First-principles data

Sr₅InGa₅ in P6̄m2, neutral gallium self-interstitial, 33-atom supercell, referenced to the pure elements by PET-OMat-S (machine-learned potential) => formation energy E_f 0.73 eV
Sc2Cu2Sn in Cmmm, (110) surface, 15.8 Å film by DFT-HSE06 => electron work function 3.26 eV